Simulation summary

SrGeSSe (P4/mmm) by DFT (PBEsol) => volume per atom 25 Å³ per atom